Simulation summary

Within r²SCAN, TlH2PO3 in Pna21 is found to have a rigidity modulus of 7.6 GPa, an E-modulus of 19.1 GPa, a Poisson ratio (ν) of 0.25, a density ρ of 4.69 g/cm³, a bulk modulus under hydrostatic loading of 12.6 GPa and a universal elastic anisotropy (AU) of 0.45.
K₂CaMnBr₆ in No. 148 was studied in HSE06, where its size of the largest magnetic moment inside any manganese atomic sphere equals 4.56 Bohr magnetons.
USe₂Br₂ in No. 2 was studied in r2SCAN+rVV10 shifted to the HSE06 gap, where its zero-frequency electronic refractive index equals 2.25, its electronic part of the relative permittivity (εel) equals 5.05, its real refractive index (589 nm) equals 2.41, its Δn (long-wavelength limit) equals 0.154, its Δn at 589 nm equals 0.199 and its direct-transition absorption onset at α = 1 × 10⁴ cm⁻¹ equals 2.31 eV.
Within r2SCAN+rVV10, Tl₂YAcS₄ in No. 10 is found to have a cell volume per atom of 28.3 Å³ per atom.